Computed values

A substitutional erbium impurity at the strontium site in SrSiO3 in Pm-3m (1/8 substitution) was studied in DFT (r2SCAN) (remark: doubtful), where its cell spin magnetic moment equals 2.52 Bohr magnetons and its maximum local spin moment equals 2.461 Bohr magnetons.
Within vdW-DF2, pyrite-type PdN2 is found to have a calculated widest gap in the density of states around EF of 0.478 eV and a calculated energy separation between the highest filled and lowest empty states of 0.478 eV.